pristine GaN (10-10) facet, Si atom (in C4H13N2Si; bonded to H and 2 N, and to N of the surface) of reacted SiH(NMe2)3 (split into C4H13N2Si (on Ga and N) and C2H6N (on Ga)), surface concentration Γ = 1.01 nm⁻²; r²SCAN+rVV10 (remark: other products may be lower); bond length d(Si-H): 1.47 angstrom; minimum bond distance r_min(Si–N): 1.71 angstrom; d_max(Si–N): 1.89 angstrom; d(Si–N_surf): 1.75 angstrom; height relative to the topmost heavy atom of the surface before adsorption: 1.8 angstrom
InGaZnO4 in P2/m, complex of a W-for-In substitution and an interstitial F atom, cations ordered, In site, first shell of 6 O with mean distance 2.19 Å, m_tot = 0 μB at q = +2 and 1 μB at q = +1, metastable (not lowest-energy) state at q = +1; r²SCAN + one-dimensional multiphonon theory with HSE06 coupling (remark: such values missed their lab check badly, and real capture can be far faster); direct nonradiative multiphonon electron capture cross section at T = 300 K, initial charge state +2: 1.8e-15 cm²; direct MPE hole capture cross section at 300 K (initial charge +1): 7.5e-21 cm²
unsupported (111) thin film of brookite-phase TiO2 with 6 cation layers, indices in the a, b, c = 9.2, 5.4, 5.1 Å setting, adsorbate-free; r²SCAN on r²SCAN+rVV10 geometries (remark: not checked against measurements); γ_surf (mean of both faces): 1.0 J m-2; abs(E_vac(top face) − E_vac(bottom face)): 0.01 eV
AlN(10-10) slab whose top Al atoms each carry one NH2 and whose top N atoms each carry one H, reaction N-H* + BCl3 → N-BCl2* + HCl (first ligand exchange), 0.93 nm² supercell; r²SCAN+rVV10; ZPE correction to the activation energy relative to the adsorbed state: -0.13 eV; zero-point vibrational energy (ZPVE) correction to the adsorption energy prior to reaction: 0.10 eV
reaction Al(N(CH3)2)3* → Al(N(CH3)2)2* + N(CH3)2* on Al-terminated θ-CuAl2(001) precovered with 6.6 I per nm², surface cell area 1.83 nm²; r²SCAN+rVV10//rev-vdW-DF2 (remark: the same calculation in rev-vdW-DF2 missed its lab check on clean surfaces' barriers; the surface itself rearranges; only an estimate, as no saddle converged; further bonds break past the saddle); Ea from the adsorbed reactant: 4.61 eV; energy of the activated complex relative to the reactant in the gas phase: 3.80 eV
gaseous Ru(NMe2)3, name: tris(dimethylamido)ruthenium; G0W0@ωB97X-D3(BJ)//ωB97X-D3(BJ) (remark: not checked against measurements); ionisation energy of occupied level 1, counted from the highest, degenerate levels grouped: 7.2 eV; ionisation energy of occupied level 2, counted from the highest, degenerate levels grouped: 7.3 eV; ionisation energy of occupied level 3, counted from the highest, degenerate levels grouped: 7.3 eV; ionisation energy of occupied level 4, counted from the highest, degenerate levels grouped: 7.8 eV; ionisation energy of occupied level 5, counted from the highest, degenerate levels grouped: 8.6 eV; ionisation energy of occupied level 6, counted from the highest, degenerate levels grouped: 11.7 eV
bilayer of WSiGeN4 (N-Si-N-W-N-Ge-N from the bottom) on WSiGeN4 (N-Ge-N-W-N-Si-N from the bottom) midway between AbBcBbA BaAcAaB and AbBcBbA CbBaBbC stacking, anion positions in capital letters, lowest atomic plane first; optB86b-vdW (remark: not checked against measurements); energy above the AbBcBbA BaAcAaB stacking: 40.15 meV per unit cell; d_int (distance between the layers' facing atomic planes): 3.086 angstrom
bulk CdTe (F-43m) in which 6.25% of the tellurium sites are occupied by antimony (impurity density 9.0×10²⁰ cm⁻³), ordered neutral dopants, r2SCAN+rVV10 lattice parameters of the pristine host, spin-orbit coupling neglected; HSE06 on r²SCAN geometries (remark: not checked against measurements); EV − EF: 0.159 eV; εc − εF: 1.560 eV
monoclinic HfO2 in P21/c, Ba on Hf's site next to interstitial H, charge -3, on the O site with 3 Hf at 2.04 to 2.14 Å, atom: Hf with 7 O at 1.96 to 2.33 Å and 1 H at 2.03 Å, 2.0 Å from the defect; r2SCAN meta-GGA; ground-state q_Bader(Hf): 2.56 e; shift in the QTAIM atomic charge of Hf from its value in the defect-free crystal: -0.09 e
α-cristobalite SiO2(101) with 4.9 single silanols per nm², reaction O-AlMeCl* + NH3 → O-AlMe(NH2)* + HCl (co-reactant's ligand exchange; following O-H* + AlMe2Cl → O-AlMeCl* + CH4; the grafted Al is bonded to one O and one OH of the surface), 1.63 nm² cell; RPBE//r²SCAN+rVV10 (remark: not checked against measurements); E(separated products) − E(separated reactants) at the best site found: 0.78 eV
hydroxylated alpha-Al2O3 (0001) carrying 15.3 × 10¹⁴ bridging OH/cm², band of the Al-O stretch of OH bonded to two Al and Hf (one mode per cell) at the reacting site after the step O-H* + HfI4 → O-HfI3* + HI, cell area 1.4 nm²; GGA-PBEsol (remark: not checked against measurements; the product may have lower forms; less sure, as it couples to atoms that were held); IR intensity per cell from the dynamic dipole normal to the surface: 35 km/mol
HfSi2 in Cmcm, substrate-free layer, 0.83 nm thick, parallel to the (110) plane, 14 atomic planes, both surfaces truncated at the Si plane 0.38 Å above the next Si plane, current in the [001] direction at 300 K; r2SCAN meta-GGA (remark: not checked against measurements); width-normalised Sharvin conductance GSh/W: 4.67 G₀/nm; area-normalized ballistic conductance: 0.437 ×10¹⁵ S/m²; specific ballistic conductance (G/A) divided by its bulk value: 1.05; relative conductivity σ/σ_bulk (constant-τ approximation, same τ for both): 0.666